First-principles data

According to GGA-PBEsol, Zn₂AuBa [R3m] has a bulk modulus of 49 GPa.
At the PET-OMAD-S (machine-learned potential) level, Zn₂NbTi [P4/mmm] shows a bulk modulus of 134 GPa.